compound; space group; theory; result
Hg₂IP; R3m; PBEsol; "D_calc 7.426 g/cc; mean nearest-neighbor separation 2.592 angstrom; unit-cell parameter a 4.345 angstrom; c lattice constant 22.93 angstrom; ⟨dNN⟩ (I site, 4-fold coordination) 3.107 angstrom"
CrZn3Tl2Se4; P-4m2; rev-vdW-DF2; "D_calc 6.834 g/cc; mean nearest-neighbor separation 2.722 angstrom; unit-cell parameter a 4.117 angstrom; c lattice constant 13.95 angstrom; ⟨dNN⟩ (Zn site, 4-fold coordination) 2.570 angstrom"